DFT results

r2SCAN+rVV10 predicts that K₃Y₂UTe₆ in C2/m has a conduction-band effective mass of 0.47 m_e. r2SCAN+rVV10 gives Tl₃In₃SnBr₈ in R3̄m a conduction-band effective mass of 0.31 m_e. r2SCAN+rVV10 gives C₈H₈ClCuN₂ in P1̄ a conduction-band effective mass of 11.00 m_e. r2SCAN+U gives CsTl₂V₃F₁₂ in R3̄m a conduction-band effective mass of 9.40 m_e.